The (010) facet of WTaC₂ (C2/m) (4.7 Å thick) was studied in PBE (remark: doubtful: it includes the strain energy of another functional's geometry), where its E_surf equals 3.0 J/m^2.
Within r2SCAN+D3(BJ), the (100) facet of Hf₂LaKO₆ (I4̄2m) (5.7 Å thick) is found to have an E_surf of 1.3 J/m^2.
The (112̄0) facet of Cd₂SeTe (P3m1) (8.9 Å thick) was studied in r2SCAN, where its E_surf equals 0.2 J/m^2.
Within PBEsol, the (110) facet of TaHfB₂ (P4/mmm) (7.0 Å thick) is found to have an E_surf of 2.5 J/m^2.
The (101̄0) facet of 6H-zinc sulfide (7.6 Å thick) was studied in PBEsol, where its E_surf equals 0.9 J/m^2.
The (010) surface of Zr3CN2 (Immm) (9.3 Å film) was studied in PBE, where its E_surf equals 1.4 J/m^2.
The (0001) facet of AlGaO₃ (R3̄) (8.9 Å thick) was studied in LDA (remark: doubtful: it includes the strain energy of another functional's geometry), where its E_surf equals 1.2 J/m^2.
Within PBE, the (001) surface of tetragonal WSi2 (I4/mmm) (15.7 Å film) is found to have an E_surf of 2.5 J/m^2.
Within LDA (VWN), the (001) facet of face-centered cubic silver (12.2 Å thick) (remark: doubtful: it includes the strain energy of another functional's geometry) is found to have an E_surf of 1.3 J/m^2. In experiments on Ag (Fm-3m), the mean surface energy is 1.12 J/m² (solid at melting point).
The (10-11) surface of Sn4As3 (R-3m) (3.5 Å film) was studied in r2SCAN (remark: doubtful: it includes the strain energy of another functional's geometry), where its E_surf equals 0.6 J/m^2.
Within rVV10, the (001) facet of platinum (Fm3̄m) (6.0 Å thick) (remark: doubtful: it includes the strain energy of another functional's geometry) is found to have an E_surf of 2.0 J/m^2. When Pt (Fm-3m) is measured, the mean surface energy is 2.28 J/m² (polycrystal).
The (112̄0) facet of SnCdS₃ (R3̄) (6.6 Å thick) was studied in PBEsol (remark: doubtful: it includes the strain energy of another functional's geometry), where its E_surf equals 0.3 J/m^2.
Within LDA, the (110) facet of Heusler Pd₂LiGe (Fm3̄m) (8.5 Å thick) (remark: doubtful: it includes the strain energy of another functional's geometry) is found to have an E_surf of 1.1 J/m^2.
The (010) facet of monoclinic copper(II) fluoride (4.6 Å thick) was studied in PBE (remark: doubtful), where its E_surf equals 0.6 J/m^2.
Within r2SCAN, the (112̄0) facet of NbSi₂C₃ (P3m1) (9.4 Å thick) (remark: doubtful: it includes the strain energy of another functional's geometry) is found to have an E_surf of 2.1 J/m^2.
Within MACE-MPA-0 (machine-learned potential), the (010) facet of C54 titanium disilicide (10.3 Å thick) is found to have an E_surf of 2.0 J/m^2.
The (101) facet of ThCr2Si2-type Co₂BaAs₂ (I4/mmm) (11.4 Å thick) was studied in LDA (remark: doubtful: it includes the strain energy of another functional's geometry), where its E_surf equals 1.2 J/m^2.
The (100) facet of rutile (titanium dioxide) (13.8 Å thick) was studied in MACE-MPA-0+D3(BJ) (machine-learned potential), where its E_surf equals 1.0 J/m^2. In experiments on TiO2 (rutile, P42/mnm), the mean surface energy is 2.2 J/m² (calorimetry).
Within PET-OMat-S (machine-learned potential), the (010) facet of Al₂Ga₂P₃As (Cm) (7.9 Å thick) is found to have an E_surf of 0.8 J/m^2.
Within SevenNet-l3i5 (machine-learned potential), the (001) facet of monoclinic aluminum niobate (C2/m) (6.2 Å thick) is found to have an E_surf of 0.7 J/m^2.
Within r2SCAN, the (010) surface of Ni2PAs (C2/m) (5.2 Å film) (remark: doubtful: it includes the strain energy of another functional's geometry) is found to have an E_surf of 1.2 J/m^2.
Within PBEsol, the (010) facet of Al₅ScN₆ (C2/m) (13.2 Å thick) is found to have an E_surf of 3.6 J/m^2.
Within PBEsol+D3, the (010) facet of SnZnNa₂O₄ (C2/m) (6.3 Å thick) (remark: doubtful: it includes the strain energy of another functional's geometry) is found to have an E_surf of 1.7 J/m^2.
The (110) facet of WTa (Cmme) (9.2 Å thick) was studied in PBEsol, where its E_surf equals 3.4 J/m^2.